Calculations on Fe₂InS₂ (space group I4/mmm) with SCAN+rVV10 yield a DOS near EF (about ±0.4 eV) of 0.427 states/eV per atom.